AuPd5 [C2/m], (010) slab, 12.4 Å film by optB88-vdW => computed band gap 0.00 eV
Nb2PdTe6 [C2/m], two-dimensional structure, 1 layer by HSE06+D3(BJ) (remark: doubtful: it includes the strain energy of another functional's geometry) => formation energy -0.28 eV/atom
Pb6SSe3Te2 [C2] by DFT-HSE06 => formation energy -0.53 eV/atom
Mg2Cd3S3Se2 [Imm2], (100) surface, 6.2 Å film by r2SCAN+SOC (remark: doubtful: it includes the strain energy of another functional's geometry) => surface energy 0.53 J/m2
Co2CuPt2 [Imm2], (010) slab, 3.6 Å film by DFT-r2SCAN => magnetic moment 0.98 μB/atom
CoNi2InSb [P-6m2], (11-20) surface, 8.2 Å film by DFT-HSE06 => magnetic moment 0.58 μB/atom
NiSb2U [P4/nmm] by vdW-DF2 => magnetic moment 0.42 μB/atom
MgSc2In [P4/mmm], Hg substituting for In, 1 in 8 by MS-B86bl (remark: doubtful: the average over energy may be far from the value at the Fermi level itself, and can even change the other way) => density of states within about 0.4 eV of the Fermi level 0.817 states/eV per atom
AuCu2Sn3 [P-3m1], In_Sn center (site 2 of 3), 1 in 18 by DFT-HSE06 => substitution energy -0.21 eV
Au3MgPd3 [P63/m], (10-10) slab, 12.8 Å film by DFT-r2SCAN => surface energy 1.29 J/m2
CuSn4 [P4/nbm], (101) slab, 4.3 Å film by PET-OMat-S (machine-learned potential) => surface energy 0.38 J/m2
BC4CuN4 [P-43m], Ni_B center, 1 in 4 by DFT-PBEsol => computed widest gap near the Fermi level 2.360 eV, computed gap between filled and empty levels 0.000 eV